First-principles data

r²SCAN on HSE06 geometries gives the H–Hf complex (Hᵢ–Hf_Al) in alpha-aluminium oxide (R3̄c) (charge +1, spin 1/2, about C1 symmetry, nucleus: O with 4 Al at 1.88 to 2.00 Å and 1 H at 2.03 Å, 2.03 Å from the atom with the most spin, mean of 2 alike) (remark: this charge is never the stable one; in a test radical the isotropic part was over 25% off the all-electron value) an isotropic ¹⁷O hyperfine coupling a of -25.7 MHz and an axial ¹⁷O hyperfine coupling b (A∥ = a + 2b) of -9.16 MHz.

DD-PBE0 on HSE06 geometries gives the N–N complex (N_O–N_O) in bixbyite yttrium(III) oxide (charge +1, spin 1/2, about C2 symmetry, nucleus: O with 4 Y at 2.21 to 2.34 Å, 3.07 Å from the atom with the most spin, mean of 2 alike) an isotropic ¹⁷O hyperfine coupling a of 0.63 MHz, an axial ¹⁷O hyperfine coupling b (A∥ = a + 2b) of -0.18 MHz, a quadrupole coupling eQVzz/h of ¹⁷O of 0.57 MHz and a net spin on the atom (in its Voronoi cell) of -0.001 electrons.